DFT results

Crystal, Symmetry, Method, Remark, Result
cubic TaIrSi, "F-43m, cubic", AK13, -, hole eff. mass (directional harmonic avg.) 0.735 mₑ
rhombohedral KPbSeI, "R3m, rhombohedral", DFT (r2SCAN), doubtful, hole eff. mass (directional harmonic avg.) 1.325 mₑ
orthorhombic Mg2CrSO8, "Amm2, orthorhombic", DFT (LDA), doubtful, hole eff. mass (directional harmonic avg.) 1.831 mₑ
trigonal BaInGeH, "P3m1, trigonal", mTASK, -, hole eff. mass (directional harmonic avg.) 0.102 mₑ
rhombohedral TlPF6, "R-3, rhombohedral", DFT (PBEsol), -, hole eff. mass (directional harmonic avg.) 2.276 mₑ; modulus of rigidity (Hill average) 5.92 GPa; Young's modulus E in the Hill approximation 15.56 GPa; elastic stiffness constant C11 21.17 GPa; elastic stiffness constant C12 7.12 GPa; elastic stiffness constant C13 9.12 GPa
monoclinic Ba2Ga4Se3STe4, "Pm, monoclinic", DFT (r2SCAN), -, "hole eff. mass (directional harmonic avg.) 0.669 mₑ; maximum zone-centre vibrational frequency of the computational cell 334.6 cm^-1; energy of mixing ΔE_mix (reference states: BaGa2Se2Te2 and BaGa2S2Te2, both in space group Cccm) -0.013 meV atom⁻¹"
trigonal Na6O2S, "P-31m, trigonal", DFT (PBEsol), doubtful, hole eff. mass (directional harmonic avg.) 5.263 mₑ
tetragonal Ta2Nb2Co4Si3Ge, "I-42m, tetragonal", mBJ, doubtful, hole eff. mass (directional harmonic avg.) 0.586 mₑ
Zn4TeSe3, P-43m, DFT (PBEsol), -, "hole eff. mass (directional harmonic avg.) 0.198 mₑ; modulus of rigidity (Hill average) 27.30 GPa; Young's modulus E in the Hill approximation 71.21 GPa; maximum zone-centre vibrational frequency of the computational cell 204.1 cm^-1; energy of mixing ΔE_mix (reference states: ZnTe and ZnSe, both in space group F-43m) 18.03 meV atom⁻¹; isotropic Poisson ratio (VRH) 0.304"
tetragonal MgAgAuGeS4, "I-4, tetragonal", DFT (PBEsol), -, hole eff. mass (directional harmonic avg.) 0.426 mₑ; maximum zone-centre vibrational frequency of the computational cell 361.0 cm^-1
triclinic Hf2Ti2Se3S5, "P1, triclinic", HISS, -, hole eff. mass (directional harmonic avg.) 0.289 mₑ
orthorhombic Cs2SI3ClBr2, "Fmm2, orthorhombic", DFT (r2SCAN), -, "hole eff. mass (directional harmonic avg.) 0.883 mₑ; maximum zone-centre vibrational frequency of the computational cell 278.9 cm^-1; energy of mixing ΔE_mix (reference states: Cs2SCl4Br2 and Cs2SI4Br2, both in space group I4/mmm) 11.52 meV atom⁻¹"
monoclinic Hf3S5Se, "Cm, monoclinic", TASK, -, hole eff. mass (directional harmonic avg.) 0.538 mₑ
rhombohedral NaRhSe2, "R-3m, rhombohedral", DFT (PBEsol), -, hole eff. mass (directional harmonic avg.) 1.495 mₑ; modulus of rigidity (Hill average) 28.10 GPa; Young's modulus E in the Hill approximation 72.63 GPa; elastic stiffness constant C11 130.7 GPa; elastic stiffness constant C12 45.24 GPa
trigonal H2AsPZrO6, "P3m1, trigonal", HLE17, doubtful, hole eff. mass (directional harmonic avg.) 2.427 mₑ
cubic Li6AsO5I, "F-43m, cubic", DFT (r2SCAN), doubtful, hole eff. mass (directional harmonic avg.) 3.005 mₑ